Si(111) with one H on each top Si atom, etch step (*Si)GeH3 + HF(g) → *SiH + GeH3F(g) (HF breaking the last Ge-Si back bond), cell area 1.15 nm² | RPBE//r2SCAN+rVV10 (remark: not checked against measurements) | adsorption energy before reaction (negative if bound) 0.01 eV | ΔE_r from isolated reactants to desorbed products -0.22 eV | ΔE_rxn (separated reactants → adsorbed products, before desorption) -0.16 eV | energy change on desorption of the gaseous product -0.06 eV